First-principles data

| Compound | Symmetry | Case | Functional | Calculated electronic band gap [eV] | expt. |
|---|---|---|---|---|---|
| C2H6Hg | P21/c | - | rVV10 | 3.73 | - |
| C6I2N4Se2 | P21/c | under 6 GPa pressure | HISS+SOC | 0.00 | - |
| Ge6Si3C | R3m | (0001) in-plane biaxial strain of -1.2% | DFT (r2SCAN) | 0.00 | - |
| FeCo2Ni9 | P4/mmm | at 8 GPa | HSEsol | 0.00 | - |
| PbBi2O6 | P-31m | - | HLE17 | 0.66 | optical gap = 1.92 eV (PbSb2O6 type, diffuse reflectance) |
| BaGe3O4 | P-62c | lattice fixed to that of BaSn3O4 | r²SCAN+rVV10 | 2.67 | - |
| phi-AgIn2 | I4/mcm | +0.75% strain applied along the [001] axis | HISS | 0.00 | unstrained AgIn2 (C16, I4/mcm): band gap = 0 eV (a metal, no gap) |
| VNi3Se4 | P-42m | (001) in-plane biaxial strain of +2% | WC | 0.00 | - |
| Sc3Y2Ga2N7 | R3m | (0001) in-plane biaxial strain of -1.2% | hybrid DFT (HSE06) | 1.38 | - |
| ZrNi6Ge6 | P6/mmm | - | DFT (r2SCAN) | 0.00 | - |
| Hf2FeIn | P4/mmm | - | hybrid DFT (HSE06) | 0.00 | - |
| AgC2N3 | Cmcm | - | DFT (r2SCAN) | 3.16 | - |